DFT results

At the DFT (PBEsol) level, Y3Ir2Au [P4/mmm] shows a phonon-limited resistivity at 300 K of 14 μΩ cm.

According to DFT (r2SCAN), ZrTa5 [No. 65] (remark: doubtful) has a phonon-limited resistivity at 300 K of 48 μΩ cm.

At the DFT (r2SCAN) level, TaTiV2N4 [No. 25] shows a phonon-limited resistivity at 300 K of 49 μΩ cm.

According to DFT (r2SCAN), TaSiP [No. 129] has a phonon-limited resistivity at 300 K of 43 μΩ cm.

According to DFT (PBEsol), Ru3CdAl4 [No. 47] has a phonon-limited resistivity at 300 K of 10 μΩ cm.

At the DFT (PBEsol) level, Sc2ZrAgCu2Al3 [No. 38] shows a phonon-limited resistivity at 300 K of 53 μΩ cm.

At the DFT (r2SCAN) level, face-centered cubic silver (+1.5% biaxial (110) strain at constant perpendicular cell length) shows a phonon-limited resistivity at 300 K of 2 μΩ cm. In the lab, unstrained Ag (fcc, Fm-3m) shows a resistivity of 1.63 μΩ cm.

According to DFT (r2SCAN), ordered TaGe0.5Si1.5 [No. 8] (lattice parameters set to W2GeSi3 values) has a phonon-limited resistivity at 300 K of 8 μΩ cm. In experiments on unstrained TaGe0.5Si1.5 (alloy, P6222), the resistivity is 73 μΩ cm (298 K).

At the DFT (r2SCAN) level, Nb2WMo [P4/mmm] shows a phonon-limited resistivity at 300 K of 5 μΩ cm.

According to DFT (r2SCAN), TaW4Ru [No. 164] has a phonon-limited resistivity at 300 K of 40 μΩ cm.

At the DFT (PBEsol) level, Hf3VN4 [No. 187] shows a phonon-limited resistivity at 300 K of 67 μΩ cm.

According to DFT (r2SCAN), Cu3Zn [I4/mmm] has a phonon-limited resistivity at 300 K of 3 μΩ cm.